Simulation summary

At the MACE-MPA-0 (machine-learned potential) level, Ga4BP5 [I-4m2] shows an elastic constant C44 of 56.31 GPa, a Poisson's ratio (Hill average) of 0.287, a Vickers hardness (empirical estimate) of 6.492 GPa, a longitudinal speed of sound in a polycrystal of 6.054 km/s, a transverse speed of sound in a polycrystal of 3.310 km/s and an elastic Debye temperature of 413.2 K.